First-principles data

Crystal	Case	Method	Remark	Result
monoclinic P21/c Hf0.5Zr0.5O2 with 6.25% cation-site Sc doping and 1.56% of O sites vacant for charge compensation	in-plane lattice fixed to the polar phase's (111) plane at +3% biaxial strain, most stable orientation of this phase, one Hf15Zr15Sc2O63 special quasirandom structure	LDA	not checked against measurements	energy relative to the polar Pca21 film -46.6 meV per formula unit
(La, Al) co-substituted perovskite SrTiO3 (1 La on Sr sites and 1 Al on Ti sites per 4 formula units)	film orientation: (110), biaxial strain: +2%, space group: P1, configuration: lowest in energy found	DD-PBE0 on r2SCAN+rVV10 geometries	not checked against measurements; for one orientation of the dopants	calculated band gap 3.57 eV
β-Si3N4(0001) (NH2: 6.0 nm⁻², NH: 6.0 nm⁻²)	band of the Si-N stretch of NH2 bonded to Hf and Si (mixed with the motion of the slab's own bonds; 4 modes per cell) at the reacting site after the step N-HfCl3* + NH3 → N-HfCl2(NH2)* + HCl (earlier: HfCl4 binds at N-H and loses Cl as HCl), computational cell 1.5 nm² in area	PBEsol	such values missed their lab check in r2SCAN+rVV10; the product may have lower forms; less sure, as it couples to atoms that were held	harmonic wavenumber (intensity-weighted mean) 780 cm-1
bare W(110)	reaction Ru(EtCp)2 → C14H17Ru* + H* (by C-H scission; Ru(EtCp)2 = bis(ethylcyclopentadienyl)ruthenium) at a full inhibitor layer of acetylacetone (enol) (bound by Hacac → C5H7O2* + ½ H2; 2.7 per nm²), less one molecule per cell,, 1.48 nm² cell, gas at 10 Pa	transition-state theory on optB88-vdW//r2SCAN+rVV10	not checked against measurements; a spectator ligand has slipped on or left its metal; assumes that the H is carried off; with estimated vibrations	log10 of the net rate per site in s⁻¹, ignoring competing reactions (150 °C) 4.2; log10 of the net rate per site in s⁻¹, ignoring competing reactions (250 °C) 4.1; log10 of the net rate per site in s⁻¹, ignoring competing reactions (350 °C) 4.1
gaseous Rh(allyl)(CO)⁺	cation of: (allyl)(carbonyl)rhodium	ωB97M-V//ωB97X-D3(BJ)	-	ground-state spin multiplicity 2
silicon (001) (clean, 2x1 reconstruction)	gain peak (mostly the Si-H stretch of SiH bonded to three Si) in the infrared difference spectrum (after less before, reacting groups only, field normal to the surface, 20 cm-1 line width) of the step Si2H6(g) → Si2H5* + H* (at neighbouring atoms of two dimers in one row (bare Si and bare Ge)), computational cell 2.4 nm² in area	r2SCAN+rVV10	not checked against measurements; this method's intensities are noisy on Si and Ge, and weak ones by twofold or more; the product may have lower forms	infrared intensity gained (per cell, as that of one line of the same height) 12 km/mol
amorphous SiO2 with a surface OH concentration of 4.1 per nm²	reaction O-H* + (O)2GaEt* → (O)3Ga* + C2H6 (later ligand exchange; following O-H* + GaEt3 → O-GaEt2* + C2H6 and then O-H* + O-GaEt2* → (O)2GaEt* + C2H6; the grafted Ga is bonded to two O of the surface), slab model with a 1.45 nm² lateral cell	ωB97M-V//r2SCAN+rVV10	r2SCAN+rVV10 missed its lab check on barriers; may be largely strain; one patch of a glass that a learned potential made	activation barrier 2.02 eV; reverse barrier (from the adsorbed products) 1.32 eV
cluster of 4 Mn atoms on a WSe2 monolayer	non-reacted adsorption configuration	r2SCAN+rVV10	this method missed its lab check	energy of the heaped or upright form less the flat-lying form -0.24 eV